{"compound": "tantalum nitride (TaN)", "space_group": "P-6m2", "system": "freestanding 2.16 nm (0001) film, conduction along [11-20] at 300 K, 15 layers of atoms, each face ending in tantalum", "method": "RPBE on rescaled r2SCAN geometries", "remark": "not checked against measurements; functionals differ widely on its moments", "G_ball/W (ΔE_F = -0.2 eV) [G₀/nm]": 11.9, "G_ball/W (ΔE_F = -0.1 eV) [G₀/nm]": 11.0, "G_ball/W (ΔE_F = +0.1 eV) [G₀/nm]": 7.39, "G_ball/W (ΔE_F = +0.2 eV) [G₀/nm]": 5.77}
{"compound": "SiO adsorbed on Ir(211)", "method": "detailed balance with unit sticking on rev-vdW-DF2", "remark": "this method missed its lab check on binding energies", "log10(k_d/s⁻¹) for desorption at 200 °C": -24.8, "log10(k_d/s⁻¹) for desorption at 300 °C": -17.6, "log10(k_d/s⁻¹) for desorption at 400 °C": -12.5}